r²SCAN run on Th3RhIr2P3 in P-3m1 finished: density = 11.85 g/cm³, energy above competing phases = 7 meV/atom, cohesive energy = 6.71 eV/atom, states at Fermi level = 0.41 per eV per atom
r²SCAN run on tetragonal lithium strontium tantalum oxide (Li2SrTa2O7) in No. 139 finished: density = 6.75 g/cm³, energy above competing phases = -1 meV/atom, cohesive energy = 6.44 eV/atom
r2SCAN+rVV10 run on orthorhombic potassium bismuth oxide (KBiO2) in No. 43 finished: density = 6.40 g/cm³, energy above competing phases = 41 meV/atom, cohesive energy = 3.79 eV/atom
r2SCAN+rVV10 run on triclinic NaH2BCO5 in No. 2 finished: density = 2.23 g/cm³, energy above competing phases = 28 meV/atom, cohesive energy = 5.17 eV/atom
r²SCAN run on TiV2Sn in Fm-3m finished: density = 6.68 g/cm³, energy above competing phases = -106 meV/atom, cohesive energy = 4.64 eV/atom
r2SCAN+rVV10 run on monoclinic rubidium titanium oxide (Rb2Ti2O5) in No. 12 finished: density = 3.92 g/cm³, energy above competing phases = -2 meV/atom, cohesive energy = 5.81 eV/atom
r2SCAN+rVV10 run on monoclinic sodium nickel osmium oxide (Na2NiOsO6) in No. 14 finished: density = 6.19 g/cm³, energy above competing phases = -1 meV/atom, cohesive energy = 4.69 eV/atom
r2SCAN+rVV10 run on monoclinic Eu2H3S3Cl in No. 6 finished: density = 3.94 g/cm³, cohesive energy = 3.81 eV/atom
r2SCAN+rVV10 run on orthorhombic TlSbO3 in No. 57 finished: density = 7.40 g/cm³, energy above competing phases = 275 meV/atom, cohesive energy = 3.89 eV/atom
r2SCAN+rVV10 run on triclinic silver gold sulfide (Ag3Au5S4) in No. 2 finished: density = 9.32 g/cm³, cohesive energy = 3.50 eV/atom
r²SCAN run on monoclinic promethium bismuth oxide (Pm2Bi4O9) in No. 12 finished: density = 9.13 g/cm³
r2SCAN+rVV10 run on hexagonal sodium cadmium arsenide (NaCdAs) in No. 194 finished: density = 4.97 g/cm³, energy above competing phases = 76 meV/atom, cohesive energy = 2.26 eV/atom